Calculated properties

Within DFT (LDA), InGaN2 (#156) (P3m1 order with 50% unlike pairs) is found to have an average volume per atom of 13 Å³ per atom.

TaW2N3 (#187) (+2% uniaxial strain along [0001]) was studied in CHGNet 0.3.0 (machine-learned potential), where its strain energy per atom equals 4.569 meV/atom and its σ (uniaxial, tension positive) equals 6.688 GPa.

Within DFT (LDA), MgZn5Se6 (#156) (+1.6% biaxial strain in the (10-10) plane, other dimensions held) is found to have a mean in-plane normal stress in the tension-positive convention of 2.339 GPa.

Ti5V2Ag21 (#164) was studied in DFT-PBE, where its average volume per atom equals 18 Å³ per atom.